Computed values

ThLiNaS3 (P21/m) by DFT-r2SCAN => m*_DOS (electrons) 1.3 mₑ, effective density of states at the conduction band edge at 300 K 3.6e+19 cm^-3, energy offset of the second conduction band from the first 0.25 eV, hole effective mass mh* 1.6 mₑ, valence-band density-of-states effective mass 4.9 mₑ, effective density of states for holes at T = 300 K 2.7e+20 cm^-3
Ga2GeBr6Cl2 (P-3) by r²SCAN+rVV10 => m*_DOS (electrons) 0.55 mₑ, effective density of states at the conduction band edge at 300 K 1e+19 cm^-3, energy offset of the second conduction band from the first 0.76 eV, hole effective mass mh* 2.8 mₑ, valence-band density-of-states effective mass 7.9 mₑ, effective density of states for holes at T = 300 K 5.6e+20 cm^-3
ZrLi2GeS4 (P2/m) by DFT-r2SCAN => m*_DOS (electrons) 0.98 mₑ, effective density of states at the conduction band edge at 300 K 2.4e+19 cm^-3, energy offset of the second conduction band from the first 1.55 eV, hole effective mass mh* 0.45 mₑ, valence-band density-of-states effective mass 0.75 mₑ, effective density of states for holes at T = 300 K 1.6e+19 cm^-3
CsBaTaS4 (P21/m) by r²SCAN+rVV10 => m*_DOS (electrons) 2.4 mₑ, effective density of states at the conduction band edge at 300 K 9.2e+19 cm^-3, energy offset of the second conduction band from the first 0.21 eV, hole effective mass mh* 1.8 mₑ, valence-band density-of-states effective mass 3.7 mₑ, effective density of states for holes at T = 300 K 1.8e+20 cm^-3